DFT results

crystal	symmetry	system	functional	remark	result	experiment
fcc titanium	-	-	DFT-PBEsol	-	density of states within about 0.2 eV of the Fermi level 1.655 states/eV per atom; mean Fermi velocity 3.568 10⁵ m/s; shear modulus (Hill average) 36.38 GPa; Young's modulus (Hill average) 98.72 GPa; energy relative to the hcp structure 55.94 meV/atom	Ti (P63/mmc): shear modulus = 44.8 GPa (polycrystal, annealed), Young's modulus = 110 GPa (annealed)
ordered Ge0.5Si0.5O2	I-4	+1.5% biaxial strain in the (110) plane	PET-OMat-S (machine-learned potential)	-	volume 16.3 Å³ per atom	-
ReMo2TaS8	Pmm2	-	vdW-DF-C09	doubtful: it includes the strain energy of another functional's geometry	formation energy -1.04 eV per atom	-
ordered SrHf0.5Ti0.5O3	I4/m	-	DFT-PBE	-	mean electron effective mass 0.76 electron masses	-
AlZrB4	Pmmm	+1% biaxial strain in the (001) plane	PET-MAD-S 1.6 (machine-learned potential)	-	energy relative to the unstrained cell 2.270 meV/atom; mean in-plane stress, positive in tension 3.715 GPa	-
YScO3	P63/mmc	-	DFT-PBEsol	-	mean electron effective mass 0.90 electron masses	-
SnGeTe2	R3m	+2% biaxial strain in the (0001) plane	DFT-PBE	-	theoretical band gap 0.22 eV	-
hafnium ditelluride (HfTe2)	P-3m1	-	DFT (LDA)	-	lowest optical phonon at the zone centre (negative if imaginary) 106.2 cm⁻¹	-
Zr2OsCu	P4/mmm	-	DFT-PBEsol	-	density of states within about 0.2 eV of the Fermi level 0.801 states/eV per atom; mean Fermi velocity 3.280 10⁵ m/s	-
Pd3Pt2Co3	P4mm	-	EAM (force field)	-	shear modulus (Hill average) 64.08 GPa; Young's modulus (Hill average) 175.8 GPa; elastic constant C11 292.2 GPa; elastic constant C12 203.5 GPa; elastic constant C13 203.6 GPa; elastic constant C33 254.1 GPa	-
Nb5Ge3	I4/mcm	-	DFT-PBE	-	density 8.438 g/cm³; mean distance to the nearest neighbour 2.672 Å; lattice constant a 10.20 Å; lattice constant c 5.159 Å; mean distance from the Nb site to its first shell of neighbours 2.891 Å	density = 8.55 g/cm³ (W5Si3 type, X-ray density), a = 10.14, c = 5.15 Å (W5Si3 type, phase composition given as NbGe0.54)
beta-tin(IV) nitride	-	-	DFT-PBEsol	without LO-TO splitting	highest zone-center phonon frequency 761 cm⁻¹	-
delta-MoN	P63mc	-	DFT-r2SCAN	-	density of states within about 0.4 eV of the Fermi level 0.377 states/eV per atom	-
Mo3TiSe4Te4	P3m1	-1% biaxial strain in the (0001) plane	PBE+rVV10L	-	density of states within about 0.4 eV of the Fermi level 0.335 states/eV per atom	-
ScHfCu2	Pm	-	DFT-r2SCAN	-	theoretical band gap 0.00 eV	-
ordered AlP0.5Sb0.5	R3m	+1.6% biaxial strain in the (0001) plane	DFT-HSE06	-	theoretical smallest direct gap 1.026 eV	-
ordered Hg0.5Zn0.5Te	R3m	-	Stillinger-Weber (force field)	-	volume 30.9 Å³ per atom	-
Ti2SeS	Pmm2	+3.6% biaxial strain in the (010) plane	DFT (LDA)	-	longest distance from S to its first shell of neighbours 2.502 Å; strain normal to the (010) plane -2.275 %	-
Al6ZnSiN8	Pm	-	DFT-PBE	-	bulk modulus 192 GPa	-
Sn2Si4C3Ge3	Cm	-	DFT-PBEsol	-	formation energy 0.37 eV per atom	-
maricite sodium manganese(II) phosphate	Pnma	-	DFT-r2SCAN	not the ground state	longest distance from P to its first shell of neighbours 1.556 Å	-
WMoSe4	P-6m2	+1.2% biaxial strain in the (0001) plane	DFT (LDA)	-	volume 20.0 Å³ per atom	-
V2AgYO6	Pmn21	-	PBE+U	-	formation energy -2.48 eV per atom	-
In4P3As	Cm	+1.5% biaxial strain in the (001) plane	GFN1-xTB (tight binding)	-	volume 27.3 Å³ per atom	-